{"formula": "HfTi3O8", "sg": "Pmmm", "xc": "revPBE", "hole mass (harmonic mean over directions) [m_e]": 2.345}
{"formula": "SnPI", "sg": "P3m1", "xc": "PBE+D3(BJ)", "lowest optical phonon at the zone centre (negative if imaginary) [cm⁻¹]": 37.07}
{"formula": "AlB7N8", "sg": "Cmm2", "xc": "optB88-vdW", "calculated smallest direct gap [eV]": 3.880}
{"formula": "Si2CGe", "sg": "R3m", "xc": "PBE+SOC", "calculated band gap [eV]": 0.0}